hydroxylated α-cristobalite SiO2(101) (single silanols, 4.9 OH/nm²), band of the O-H stretch of hydrogen-bonded OH bonded to Si (one mode per cell) at the reacting site before the step Zn-O-H* + Hf(NMe2)4 → Zn-O-Hf(NMe2)3* + HNMe2 (earlier: ZnMe2 binds at O-H and loses Me as CH4, then H2O replaces the grafted group's Me with OH, releasing CH4), 1.6 nm² cell / r2SCAN+rVV10 (remark: such values missed their lab check in r2SCAN+rVV10; rough for a hydrogen-bonded group) / anharmonic wavenumber (Morse estimate) 2655 cm-1
amorphous InGaZnO4 with a surface OH density of 6.9 nm⁻², band of the O-H stretch of hydrogen-bonded OH bonded to Ga and In (one mode per cell) at the reacting site before the step O-AlCl2* + H2O → O-AlCl(OH)* + HCl (earlier: AlCl3 monomer binds at O-H and loses Cl as HCl), 1.2 nm² cell / r2SCAN+rVV10 (remark: such values missed their lab check in r2SCAN+rVV10; one small patch, and a learned potential made the glass; rough for a hydrogen-bonded group) / anharmonic wavenumber (Morse estimate) 3078 cm-1